According to r2SCAN+rVV10, Fd-3m ZnGa2O4(111) on P3121 GeO2(10-10) has a shortest nearest-neighbor distance across the interface of 1.84 Å and an interface dipole potential step ΔV of -2.77 eV.

According to r²SCAN, Bi$_{3}$Ru on amorphous HfO$_{2}$ (remark: a learned potential made the glass) has an electrode work function (WF) after interface cleavage of 4.04 eV and an unrelaxed work of separation of 0.174 J/m2.

According to r2SCAN+rVV10, a film of cubic RuAl (110) on trigonal SiO$_{2}$ (01$\bar{1}$1) has a shortest nearest-neighbor distance across the interface of 1.86 Å.

According to r2SCAN+rVV10 with HSE06 band edges, Ni (111) on top of MoO$_{3}$ (100) (molybdite type) has an n-SBH of 0.382 eV.

At the r2SCAN+rVV10 level, a film of rhombohedral YOF (01$\bar{1}$2) on rhombohedral BaNiF$_{6}$ (10$\bar{1}$0) shows an ideal work of separation (W$_{sep}$) of 0.611 J/m2, a shortest nearest-neighbor distance across the interface of 2.33 Å and an interface dipole potential step ΔV of -0.128 eV.

According to r2SCAN+rVV10, a film of tetragonal CuAlS$_{2}$ (110) on orthorhombic Ta$_{3}$N$_{5}$ (001) has an ideal work of separation (W$_{sep}$) of 1.71 J/m2, a shortest nearest-neighbor distance across the interface of 1.87 Å and an interface dipole potential step ΔV of 1.85 eV.

At the r2SCAN+rVV10 level, F-43m AlAs(110) on P43212 Cu2S(100) shows an ideal work of separation (W$_{sep}$) of 0.754 J/m2, a shortest nearest-neighbor distance across the interface of 2.33 Å and an interface dipole potential step ΔV of -0.0884 eV.

At the r2SCAN+rVV10 with HSE06 band edges level, orthorhombic Cu$_{2}$CdGeS$_{4}$ (110) on an orthorhombic ZnGeN$_{2}$ (100) substrate shows a VBM of Cu$_{2}$CdGeS$_{4}$ relative to ZnGeN$_{2}$ of 0.500 eV and a CBM of Cu$_{2}$CdGeS$_{4}$ relative to ZnGeN$_{2}$ of -1.07 eV.

According to r2SCAN+rVV10, monolayer ZrNCl on Ta2Se has an unrelaxed work of separation W$_{sep}$ of 0.311 J/m2, a vertical distance between the monolayer and the surface of 3.26 Å, a contact work function of 3.76 eV and a vacuum level change (sheet-covered minus bare surface) of 0.983 eV.

At the r2SCAN+rVV10 with HSE06 band edges level, orthorhombic Sr$_{2}$Ta$_{2}$O$_{7}$ (010) on a tetragonal Ba$_{2}$SnO$_{4}$ (001) substrate shows a VBM of Sr$_{2}$Ta$_{2}$O$_{7}$ relative to Ba$_{2}$SnO$_{4}$ of -1.69 eV and a CBM of Sr$_{2}$Ta$_{2}$O$_{7}$ relative to Ba$_{2}$SnO$_{4}$ of -1.75 eV.

At the r2SCAN+rVV10 level, a film of tetragonal Zr$_{2}$Ni (110) on γ′-Cu$_{3}$Al (100) shows an ideal work of separation (W$_{sep}$) of 3.61 J/m2, a shortest nearest-neighbor distance across the interface of 2.78 Å and a contact potential difference Φ(Zr$_{2}$Ni) − Φ(Cu$_{3}$Al) of -1.49 eV.

At the r2SCAN+rVV10 with HSE06 band edges level, the cubic TiC (100)/rhombohedral SrCN$_{2}$ (01$\bar{1}$2) interface (remark: this method failed a lab check: a barrier's change between two metals on one substrate) shows an n-SBH of 2.71 eV and a p-SBH of 1.70 eV.

According to r2SCAN+rVV10 with HSE06 band edges, the tetragonal Ta$_{4}$N$_{5}$ (100)/rhombohedral BaGeF$_{6}$ (11$\bar{2}$0) interface (remark: this method failed a lab check: a barrier's change between two metals on one substrate) has an n-SBH of 2.13 eV and a p-SBH of 6.42 eV.

At the r2SCAN+rVV10 level, a film of orthorhombic Ir$_{2}$Si (001) on CsCl-type ThTe (110) shows an ideal work of separation (W$_{sep}$) of 3.43 J/m2, a shortest nearest-neighbor distance across the interface of 2.66 Å and a contact potential difference Φ(Ir$_{2}$Si) − Φ(ThTe) of 2.36 eV.

According to r2SCAN+rVV10 with HSE06 band edges, hexagonal MoTe$_{2}$ (0001) on a cubic ScN (100) substrate has a VBM of MoTe$_{2}$ relative to ScN of -0.626 eV and a CBM of MoTe$_{2}$ relative to ScN of -0.341 eV.

According to r2SCAN+rVV10, monolayer WSi2N4 on Zn(10-10) has a vacuum level change (sheet-covered minus bare surface) of -0.326 eV.

According to r2SCAN+rVV10, a film of fcc Pt (111) on rhombohedral CaUO$_{4}$ (01$\bar{1}$2) (remark: this method failed a lab check: work of separation) has an ideal work of separation (W$_{sep}$) of 1.25 J/m2.

According to r2SCAN+rVV10, a film of cubic GaN (110) on cubic Si (110) has an ideal work of separation (W$_{sep}$) of 2.80 J/m2, a shortest nearest-neighbor distance across the interface of 1.78 Å and an interface dipole potential step ΔV of -0.759 eV.

According to r2SCAN+rVV10 with HSE06 band edges, PtSe$_{2}$ monolayer contacted by Pd (111) (remark: this method failed a lab check: a barrier's change between two contacts, against spectra) has an n-SBH of 1.16 eV and a p-SBH of 0.578 eV.

According to r2SCAN+rVV10, a film of hcp Os (10$\bar{1}$0) on rock-salt LiH (100) has a shortest nearest-neighbor distance across the interface of 1.75 Å and an interface dipole potential step ΔV of 3.08 eV.

At the HSE06 with spin–orbit coupling level, Al0.4375Ga0.5625N/In0.1875Al0.8125N on GaN(0001) shows a CBM of In$_{0.1875}$Al$_{0.8125}$N relative to Al$_{0.4375}$Ga$_{0.5625}$N of -0.211 eV and a computed band gap of Al$_{0.4375}$Ga$_{0.5625}$N of 4.00 eV.

At the r²SCAN level, the Mo-Cu-Al compound Mo$_{2}$CuAl$_{5}$ in P4/mmm shows a computed E$_{gap}$ of 0.00 eV.

According to r2SCAN+rVV10, a film of cubic Ir$_{3}$Ge$_{7}$ (110) on hexagonal Hf$_{2}$S (0001) has an ideal work of separation (W$_{sep}$) of 3.84 J/m2, a shortest nearest-neighbor distance across the interface of 2.66 Å and a contact potential difference Φ(Ir$_{3}$Ge$_{7}$) − Φ(Hf$_{2}$S) of 0.275 eV.

At the r2SCAN+rVV10 level, a film of fcc Pd (100) on TiO$_{2}$ (101) (I4$_{1}$/amd), coincidence cell 3 shows a shortest nearest-neighbor distance across the interface of 2.02 Å and an interface dipole potential step ΔV of -0.186 eV.